{"formula": "clean Ir(111) surface", "case": "surface Ir atom (bonded to 9 Ir, and to C of the adsorbate; 0.2 Å above the adsorbate-free surface's top heavy atom; one of 3 alike) beside intact adsorbed Co(CO)3(NO), coverage 0.98 per nm²", "xc": "r2SCAN ΔSCF on r2SCAN+rVV10 geometries", "remark": "its lab check passed, but had no case like this; at best metastable, as a reacted form is lower", "Ir 4f7/2 core-level binding energy relative to E_F (calibrated against one experimental peak) [eV]": 60.87, "Ir 4f7/2 core-level shift with respect to the substrate line [eV]": 0.06, "ΔBE_initial(Ir 4f7/2) vs. substrate peak [eV]": -0.16, "screening component of the substrate-referenced iridium 4f7/2 binding-energy shift [eV]": 0.22}